r2SCAN on HSE06 geometries run on wurtzite AlN (P63mc), Cr on Al's site, charge +2, spin 1/2, about Cs symmetry, nucleus: N with 1 Cr at 1.80 Å and 3 Al at 1.97 to 1.99 Å, 1.8 Å from the atom with the most spin, mean of 2 alike (remark: in a test radical the isotropic part was over 25% off the all-electron value) finished: ¹⁴N isotropic hyperfine coupling constant = -3.33 MHz, nitrogen-14 anisotropic hyperfine parameter (A∥ − a)/2 = 2.42 MHz